compound; system; theory; remark; binding energy (positive if bound) relative to a free O atom (charge -1 before and after) [eV]; binding energy (positive if bound) relative to a free O atom (Fermi level at the VBM of Si) [eV]; binding energy (positive if bound) relative to a free O atom (Fermi level at mid-gap of Si) [eV]; binding energy (positive if bound) relative to a free O atom (Fermi level at the CBM of Si) [eV]
a Si dangling bond (backed by three O) with added O near the interface of nitrided SiO2 on Si(001); 5.9 Å into the amorphous SiO2 from interface 1; HSE06; "one site in one model; the site was built around H, so may be tight; a lower structure may be missing; the passivant also bonds to other atoms; not checked against measurements"; 7.60; 5.57; 6.31; 6.87